Calculated properties

crystal; space group; case; theory; remark; computed band gap [eV]; observed
TaAs; I41md; (100) slab, 3.5 Å thick; HSE06; doubtful: the step to a band edge, which was taken from another method's bands, may not hold here; 0.4; -
Zr2CO; P4/mmm; (110) slab, 9.2 Å thick; r2SCAN; -; 0.0; -
zincblende ZnTe; -; -; PBE0@PBE; -; 2.9; band gap 2.25 eV (zinc blende)
SnPtS4; P2/m; 2D form, 1L; HSE06@PBE; -; 2.1; -
fcc Cu; -; (110) slab, 18.9 Å thick; PBE+D3(BJ); -; 0.0; bulk Cu (Fm-3m): band gap 0 eV (a metal, no gap)
SnSi2Ge3; P1; -; revTPSS; -; 0.2; -
galena (PbS); Fm-3m; (110) surface, 8.5 Å film; HSE06; -; 2.1; bulk PbS (Fm-3m): band gap 0.42 eV (300 K)
Li4ZrTiO6; C2; -; GW (G0W0@PBE); -; 4.9; -
ScInAlGaN4; Pm; -; GW (G0W0@PBE); -; 2.8; -
cubic BaSnO3; -; -; PBEsol; doubtful; 0.7; band gap 3.1 eV (perovskite)
zircon-type HfSiO4; -; (110) slab, 7.0 Å thick; HSE06@PBE; -; 6.0; bulk HfSiO4 (amorphous): band gap 6.0 eV
ordered AgBr0.25Cl0.75; Pm-3m; -; PBEsol; -; 0.5; -